We ran r2SCAN+rVV10 on the band of the W-F stretch of F bonded to Ru and W (mixed with the skeletal bend at W bonded to five F and three Ru; the lower in wavenumber of 2 such; one mode per cell) at the reacting site after the step WF6 → WF5* + F* on bare ruthenium (0001) substrate (1.0 nm² supercell) (remark: the product may have lower forms) and found that its mean length of the bonds involved in the stretch is 2.023 Å, its Cartesian IFC between the bonded atoms in the bond direction is 7.6 eV/Å² and its relative contribution of the named vibration to the band is 30 %.
We ran PBEsol ΔSCF on r2SCAN+rVV10 geometries on a C atom (in C3H9Si; bonded to 3 H and Si, and to Ta of the surface; one of 2 alike) of reacted SiHMe3 (split into C3H9Si (on Ta) and H (on Ta)) on bare Ta(110) (coverage 0.81 per nm²) (remark: not checked against measurements; other products may be lower) and found that its core-level C 1s binding-energy shift (relative to C bonded to 3 H and Si in gaseous SiHMe3, after adding the adsorbate-free surface's work function) is -1.14 eV.